DFT results

When rock-salt LiH (temperature: 600, bands: hse06, doping: 20) is calculated with Boltzmann transport at a constant relaxation time (r2SCAN's bands fitted to HSE06's, with spin-orbit coupling), the n-type Seebeck coefficient S (CRTA, n = 10²⁰ cm⁻³, T = 600 K) is -196 μV K⁻¹, the inertial (conductivity) effective mass at 600 K with 10²⁰ electrons/cm³ is 0.31 mₑ, the Nv*K* for electrons (n = 10²⁰ cm⁻³, T = 600 K) is 5.8, the power factor S²σ at optimal electron doping at 600 K for a relaxation time of 10 fs is 38.4 μW/(cm K²), the maximum n-type power factor along the best axis at 600 K (τ = 10 fs) is 38.4 μW/(cm K²) and the n-type power factor anisotropy at 600 K (best-axis peak over worst-axis value at the same doping) is 1.0. When AuRbTe (No. 51) (temperature: 600, doping: 20) is calculated with a constant relaxation time in r2SCAN with spin-orbit coupling, the n-type Seebeck coefficient S (CRTA, n = 10²⁰ cm⁻³, T = 600 K) is -124 μV K⁻¹ and the Seebeck coefficient at 600 K and a hole concentration of 10²⁰ cm⁻³ in the constant relaxation time approximation is 233 μV K⁻¹.